orthorhombic (Pca2_1) Hf$_{0.5}$Zr$_{0.5}$O$_{2}$(001) ferroelectric capacitor with W(110) electrodes at zero bias, 8 cation planes thick, ordered alloy, bcc W strained to fit the film, abrupt single-domain model, polarization counted from cubic fluorite, with Y in place of all the outermost cations and 1/2 O removed for each outermost cation at its top interface, polarized toward the top interface
functional: PBEsol on r2SCAN+rVV10 geometries
remark: not checked against measurements
change in electron barrier height at the top interface relative to the stoichiometric interface: -0.87 eV

orthorhombic (Pca2_1) Hf$_{0.5}$Zr$_{0.5}$O$_{2}$(111) ferroelectric capacitor with Ru(0001) electrodes at zero bias, 6 cation planes thick, ordered alloy, hcp Ru strained to fit the film, abrupt single-domain model, polarization counted from cubic fluorite, with Zr in place of all the outermost cations at its top interface, polarized away from the top interface
functional: PBEsol on r2SCAN+rVV10 geometries
remark: not checked against measurements
change in electron barrier height at the top interface relative to the stoichiometric interface: 0.01 eV